Computed values

caesium hydrogen sulfate [P2_1/c, no. 14], (001) facet, terminated by H over O | DFT (r2SCAN) | outward relaxation of surface H atoms relative to the slab center -0.67 Å
Ca2MnIr3 [R-3m, no. 166], (01-12) facet, terminated by half a layer of MnIr over Ca | DFT (r2SCAN) | outward relaxation of surface Mn atoms relative to the slab center -0.11 Å | outward relaxation of surface Ir atoms relative to the slab center -0.28 Å
Ho5Ge3C [P6_3/mcm, no. 193], (10-10) facet, terminated by Ge over Ho | DFT (r2SCAN) | outward relaxation of surface Ge atoms relative to the slab center -0.13 Å
BaPbSi2O6 [Cmcm], (130) surface, ending in 2 O (out of Si2O2) over O, 2 Si (out of Si2O2) and Pb | DFT (r2SCAN) | outward relaxation of surface O atoms relative to the slab center -0.66 Å
Gd2AlGe2 [C2/c, no. 15], (100) facet, terminated by Gd over Ge | DFT (r2SCAN) | outward relaxation of surface Gd atoms relative to the slab center -0.03 Å
Hf3ZnN [Cmcm, no. 63], (130) facet, terminated by Zn over 3 Hf | DFT (r2SCAN) | outward relaxation of surface Zn atoms relative to the slab center 0.02 Å
Co3GaGe2 [P6/mmm], (10-11) surface, ending in half a plane of CoGa over Ge | DFT (r2SCAN) | outward relaxation of surface Co atoms relative to the slab center -0.09 Å | outward relaxation of surface Ga atoms relative to the slab center 0.02 Å
Sm2Co5Ga2 [R-3m, no. 166], (0001) facet, terminated by half a layer of Co over Sm | DFT (r2SCAN) | outward relaxation of surface Co atoms relative to the slab center -0.39 Å
M'-type gadolinium orthotantalate, (010) facet, terminated by 2 O over Gd | DFT (r2SCAN) | outward relaxation of surface O atoms relative to the slab center 0.00 Å
Ca3MgIn [Cmcm, no. 63], (110) facet, terminated by Ca over Mg, Ca and In | DFT (r2SCAN) | outward relaxation of surface Ca atoms relative to the slab center -0.01 Å
NdSBr [P2_1/c, no. 14], (100) facet, terminated by Br over Nd | r2SCAN+rVV10 | outward relaxation of surface Br atoms relative to the slab center 0.10 Å
SrSnSiO5 [C2/c, no. 15], (100) facet, terminated by O over O and SrSnSiO | DFT (r2SCAN) | outward relaxation of surface O atoms relative to the slab center -0.16 Å